Formula & Symmetry & Case & expt. & Theory & Remark & Result \\
\hline
GaRhZr$_4$ & I422 & (100) surface, 16.6 Å thick & - & DFT-PBEsol & - & DOS near E$_F$ (about ±0.2 eV) 1.002 states/eV per atom \\
AlMoN$_2$ & P3m1 & - & - & DFT (r2SCAN) & - & DOS near E$_F$ (about ±0.2 eV) 0.735 states/eV per atom; mean Fermi speed 2.347 10⁵ m/s \\
RhIr$_3$ & I4/mmm & - & - & r2SCAN+rVV10 & - & DOS near E$_F$ (about ±0.2 eV) 0.956 states/eV per atom \\
LaFeO3 & R-3c & - & LaFeO3 (Pnma): ordered moment 4.6 μB (for Fe) & DFT (r2SCAN) & - & DOS near E$_F$ (about ±0.2 eV) 0.326 states/eV per atom; spin polarization near the Fermi level -44.29 %; highest spin magnetic moment among all atomic sites 3.530 μ_B \\
CoSnGe & F$\bar{4}$3m & (110) surface, 18.7 Å thick & - & optB88-vdW & doubtful: the k-mesh, or the interpolation on it, may be too coarse & DOS near E$_F$ (about ±0.2 eV) 0.626 states/eV per atom \\
Y$_4$LaP$_5$ & Immm & (010) surface, 11.4 Å thick & - & DFT-PBEsol & - & DOS near E$_F$ (about ±0.2 eV) 0.078 states/eV per atom \\
4H-Ag & P63/mmc & (11-20) surface, 4.3 Å film & - & r2SCAN+D3(BJ) & doubtful & DOS near E$_F$ (about ±0.2 eV) 0.447 states/eV per atom \\
RuSc$_2$GeSi & C2/m & (010) surface, 6.1 Å thick & - & DFT (r2SCAN) & - & DOS near E$_F$ (about ±0.2 eV) 0.674 states/eV per atom \\
ScGeTe$_4$ & Cmc2$_1$ & 2D sheet, 1-layer slab & - & r2SCAN+rVV10 & - & DOS near E$_F$ (about ±0.2 eV) 0.380 states/eV per atom \\
InAuPd$_2$Sc$_4$ & R$\bar{3}$m & (11$\bar{2}$0) surface, 7.1 Å thick & - & DFT (r2SCAN) & - & DOS near E$_F$ (about ±0.2 eV) 0.839 states/eV per atom \\
Al$_3$Pt$_2$La$_2$Mg & Cm & (010) surface, 10.8 Å thick & - & MS0 & - & DOS near E$_F$ (about ±0.2 eV) 0.628 states/eV per atom \\
AuCuO$_2$ & P6$_3$/mmc & (10$\bar{1}$0) surface, 10.3 Å thick & - & DFT (r2SCAN) & - & DOS near E$_F$ (about ±0.2 eV) 0.442 states/eV per atom; spin polarization near the Fermi level -3.84 %; highest spin magnetic moment among all atomic sites 0.051 μ_B \\
VTiGe & P4/nmm & (001) surface, 7.0 Å thick & - & DFT (r2SCAN) & - & DOS near E$_F$ (about ±0.2 eV) 0.785 states/eV per atom; spin polarization near the Fermi level 48.56 %; highest spin magnetic moment among all atomic sites 0.919 μ_B \\
Au$_3$Pd$_4$Ta$_2$ & C2/m & - & - & DFT (LDA) & - & DOS near E$_F$ (about ±0.2 eV) 0.337 states/eV per atom \\
NiIrCaP$_2$ & I$\bar{4}$m2 & (100) surface, 9.9 Å thick & - & DFT-PBEsol & - & DOS near E$_F$ (about ±0.2 eV) 0.512 states/eV per atom \\
RaWF6 & R-3m & (11-20) surface, 7.6 Å film & - & DFT-PBEsol & - & DOS near E$_F$ (about ±0.2 eV) 2.045 states/eV per atom \\